GaN–Zr₀.₈La₀.₂O₁.₉ interface / r2SCAN meta-GGA (remark: a learned potential made the glass) / insulator density: 5.46 g/cm³ / insulator's optical permittivity: 4.41